| Formula | Symmetry | System | Theory | E<sub>surf</sub> [J/m²] |
|---|---|---|---|---|
| YPd | Pm-3m | (211) surface | r²SCAN | 1.18 |
| (110) tetragonal Zn<sub>2</sub>SnGeAs<sub>4</sub> surface | I-4 | - | r²SCAN | 0.68 |
| (120) orthorhombic RuSiAsP surface | Pmc2<sub>1</sub> | - | PBEsol | 1.19 |
| Ba6La2Al3IrO15 | Cmc21 | (110) surface | r²SCAN | 0.99 |
| (0001) hexagonal AlNbO<sub>3</sub> surface | P-6m2 | - | r²SCAN | 1.87 |
| (11-21) hexagonal YCo<sub>4</sub>B surface | P6/mmm | - | r²SCAN | 2.23 |
| AgZn2AlO4 | Pmn21 | (120) surface | r²SCAN | 0.92 |
| (10-1) triclinic GdIn<sub>6</sub>GaSe<sub>20</sub> surface | P1 | - | r2SCAN+rVV10 | 0.20 |